Calculated properties

According to DFT (PBEsol), the (010) surface of Tl2Cu2HfSe4 (C2/m) (3.8 Å film) has a valence band maximum below the vacuum level of 5.29 eV.